Computed values

Within r2SCAN+rVV10, the reaction WF6 → WF5* + F* at a full inhibitor layer of aniline (bound by aniline → C6H6N* + ½ H2; 4.5 per nm²), less one molecule per cell, on TiN(100) (clean surface) (1.78 nm² surface unit cell) is found to have a r‡(W–F) for the reacting atoms of 2.91 angstrom, a r‡(W–Ti) for the reacting atoms of 2.67 angstrom and a r‡(F–Ti) for the reacting atoms of 2.55 angstrom.